Computed values

Calculations on the coincidence interface of Rh(111) with Ta-terminated WC-type TaN(0001) (16:13 surface unit cells, twist angle 13.9°, in-plane strain in TaN of 1.5% and 1.5%) with r²SCAN (remark: an idealized interface) yield a lowest formation energy of an interfacial Rh vacancy (against bulk Rh) of 1.29 eV and a lowest formation energy of an interfacial Rh interstitial (against bulk Rh) of 5.15 eV. With r²SCAN, we obtain for the coincidence interface of Rh(111) with β-Si3N4(0001) (25:3 surface unit cells, twist angle 30°, in-plane strain in Si₃N₄ of 2% and 2%) (remark: an idealized interface) a lowest formation energy of an interfacial Rh vacancy (against bulk Rh) of 0.78 eV and a lowest formation energy of an interfacial Rh interstitial (against bulk Rh) of 1.30 eV.